Calculated properties

diamond cubic silicon, H_i-Au_Si pair, charge 0, spin 1, about Cs symmetry, nucleus: Si with 4 Si at 2.36 to 2.37 Å, 6.01 Å from the atom with the most spin, mean of 2 alike
functional: r2SCAN on HSE06 geometries
remark: the ground state is unsure; the isotropic part lacks core polarization
²⁹Si isotropic hyperfine coupling constant: -12.2 MHz
axial spin-dipolar term b of the ²⁹Si A-tensor (A∥ = a_iso + 2b): -2.25 MHz

gas-phase dissociative ionization e⁻ + TiCl3(NEtMe) → TiCl2(NEtMe)⁺ (rearranged) + Cl + 2 e⁻
functional: PBE0-D3(BJ)//ωB97X-D3(BJ)
remark: not checked against measurements
thermochemical threshold at 0 K: 11.41 eV

amorphous InGaO_x (In/Ga = 1/1), In atom (bonded to 5 O; 3.91 Å from the defect) at an O vacancy (charge 0; the missing O was bonded to 4 In; nearest metals In at 1.7 Å, In at 2.1 Å, In at 2.5 Å, In at 2.6 Å and Ga at 3.8 Å)
functional: DFT-r2SCAN
remark: not checked against measurements; a learned potential made the glass; includes a lasting rearrangement of the glass; with the core hole its sign may differ
initial-state In 1s core-level shift (CLS) from the mean In binding energy in the defect-free film: -0.04 eV
initial-state In 1s core-level binding energy shift relative to the same atom in the defect-free structure: 0.10 eV

polar Pca2₁ phase of Hf0.5Zr0.5O2 with 18.8 cat.% Al and compensating vacancies on 4.69% of O sites, no applied stress, one SQS realization with cell contents Hf13Zr13Al6O61
functional: DFT-PBEsol
remark: not checked against measurements
lattice constant a: 5.176 angstrom
b-axis length: 4.969 angstrom
c-axis lattice parameter: 5.057 angstrom

SiGe cluster model Ge(GeH3)2(SiH3)-H undergoing Ge-H oxidation by aqueous HO2⁻, etchant conc. 1 M, single-step oxidation, 3 added explicit H₂O
functional: LC-ωPBE-D3(BJ)/SMD//B3LYP-D4
remark: this method missed its lab check
G(reactant complex) − G(separated reactants) at 25 °C: 12.1 kJ/mol
free-energy barrier from the separated reactants for formation of the Ge–O and H–O bonds with cleavage of the Ge–H and O–O bonds at 25 °C: 149.9 kJ/mol
relative Gibbs energy of the post-reaction complex (25 °C, separated reactants as zero): -330.4 kJ/mol

a-HfO2 with a surface OH coverage of 6.7 per nm², reaction SiMe3(NMe2) → SiMe3* + NMe2* (with further changes of bonds; SiMe3(NMe2) = (dimethylamino)trimethylsilane), supercell area 1.19 nm², p_gas = 10 Pa
functional: transition-state theory on HSE06-D3(BJ)//r2SCAN+rVV10
remark: r2SCAN+rVV10 missed its lab check on sticking probabilities; one patch of a glass that a learned potential made; other bonds change too; the product can fall back, so it assumes a further step that takes 1 s; with estimated vibrations
common logarithm of the net per-site reaction rate in s⁻¹ at 150 °C, competition from other reactions ignored: -8.3
common logarithm of the net per-site reaction rate in s⁻¹ at 250 °C, competition from other reactions ignored: -7.3
common logarithm of the net per-site reaction rate in s⁻¹ at 350 °C, competition from other reactions ignored: -6.7
common logarithm of the net per-site reaction rate in s⁻¹ at 450 °C, competition from other reactions ignored: -6.7

SiN(CH3)2* + H* → HN(CH3)2* + Si* step on the Ni/Si-terminated (111) facet of NiSi
functional: rev-vdW-DF2
remark: not checked against measurements
ΔEr (each adsorbed species calculated separately): -0.02 eV

gas-phase dissociative electron attachment e⁻ + Ti(MeCp)F3 → Ti(MeCp)F2⁻ + F
functional: B2GP-PLYP-D3(BJ)//ωB97X-D3(BJ)
remark: not checked against measurements; a ground state's spin is unsure
thermochemical threshold at 0 K: 4.97 eV

MeNH2 adsorbed on bare Ru(0001), molecular adsorbate, areal density 0.99 nm⁻²
functional: RPBE
remark: the same calculation in r2SCAN+rVV10 missed its lab check
adsorption energy, defined as E(adsorbate/surface) − E(surface) − E(free adsorbate): -0.68 eV

isolated neutral Na–Se diatomic system, lowest electronic state found, head-on collision, vs. center-of-mass energy
functional: scalar-relativistic MP2
remark: not checked against measurements
r_min at 1 eV: 1.844 angstrom
r_min at 3 eV: 1.710 angstrom
r_min at 10 eV: 1.461 angstrom
r_min at 30 eV: 1.170 angstrom
r_min at 100 eV: 0.890 angstrom
r_min at 300 eV: 0.676 angstrom

extra Cu atom in OSG (SiCOH) in which one quarter of the bridges are CH2, charge state +1, averaged over cells
functional: r2SCAN+rVV10 on r2SCAN geometries
remark: not checked against measurements; the glass is a bond-switching model
migration energy barrier to a distance of 10 Å, referenced to the lowest site: 0.79 eV

Mg in place of one Pt atom 1.0 Å below the Si-terminated PtSi(011) surface, axes b < a < c, Mg relaxes off the site
functional: BEEF-vdW on rescaled rev-vdW-DF2 geometries
remark: the same calculation in rev-vdW-DF2 missed its lab check on pure metals
substitutional energy of Mg at the Pt site (μ_Mg and μ_Pt from the pure solids): 0.81 eV
energy of the impurity at this site relative to the same kind of site 4.0 Å deep (negative means more stable here): -0.76 eV

amorphous InGaZnO4 with 6.9 OH per nm², surface Zn atom (bonded to 4 O; 1.0 Å below the adsorbate-free surface's top heavy atom; one of 2 alike) beside intact adsorbed SiF4, coverage 0.86 per nm²
functional: r2SCAN+rVV10
remark: one small patch, and a learned potential made the glass; the surface is metastable, as it has a lower form; a bond of the surface opens
minimum Zn–O bond length: 1.86 angstrom
longest Zn-O bond distance: 2.06 angstrom

surface reaction Ti(CH3)Cl3* + AlCl2* → Ti(CH3)Cl2* + AlCl3* on the Al-terminated γ-TiAl(110) surface
functional: harmonic transition-state theory on r2SCAN+rVV10//rev-vdW-DF2
remark: the same calculation in rev-vdW-DF2 missed its lab check on barriers; the slab's lower magnetic state isn't used
200 °C forward rate constant per site at unit coverages, log10(k/s⁻¹): 8.2
300 °C forward rate constant per site at unit coverages, log10(k/s⁻¹): 9.0
400 °C forward rate constant per site at unit coverages, log10(k/s⁻¹): 9.5

a-Al2O3 with a surface OH coverage of 7.2 per nm², reaction Mo(cht)(CO)3 → Mo(cht)(CO)2* + CO (Mo(cht)(CO)3 = tricarbonyl(cycloheptatriene)molybdenum) at a full inhibitor layer of acetic acid (bound by AcOH + OH* → C2H3O2* + H2O; 5.4 per nm²), supercell area 1.11 nm², p_gas = 10 Pa
functional: transition-state theory on HSE06-D3(BJ)//r2SCAN+rVV10
remark: not checked against measurements; a surface atom is drawn up, over an unknown barrier; from a constrained structure, not a true saddle; one patch of a glass that a learned potential made; the reference layer relaxed to a lower form; the slab has a lower form; with estimated vibrations
log10 of the rate constant from the adsorbed state in s⁻¹ at 250 °C: -25.8

AlN (wurtzite), La content 33.3% of cation sites, no applied stress, one SQS realization with cell contents Al32La16N48
functional: DFT-r2SCAN
remark: the same calculation in r2SCAN+rVV10 missed its lab check
basal-plane high-frequency permittivity ε∞,11, 3 ∥ c: 5.97
ε∞ parallel to c: 5.95